Calculated properties

* periclase (magnesium oxide), Na(Mg)-N(O) complex, charge +1, spin 1/2, about Cs symmetry, nucleus: Mg with 6 O at 2.04 to 2.26 Å, 3.01 Å from the atom with the most spin, mean of 2 alike: HSE06 hybrid DFT (remark: this charge is never the stable one; the isotropic part lacks core polarization) isotropic hyperfine constant a(²⁵Mg) -1.75 MHz, b(²⁵Mg) = (A∥ − a)/2 -0.32 MHz